DFT results

When monoclinic BaAgIBr<sub>2</sub> (space group C2/m, No. 12) is calculated with r²SCAN, the static ε<sub>r</sub> is 8.
When trigonal SrCa<sub>2</sub>Sb<sub>2</sub> (space group P-3m1, No. 164) is calculated with PBEsol, the static ε<sub>r</sub> is 14.
When trigonal RbLaPbF<sub>6</sub> (space group P3, No. 143) (on the lattice of CsLaPbF6) is calculated with r²SCAN, the static ε<sub>r</sub> is 20.
When rhombohedral NaCa<sub>2</sub>AgBr<sub>6</sub> (space group R3, No. 146) is calculated with PBEsol, the static ε<sub>r</sub> is 8.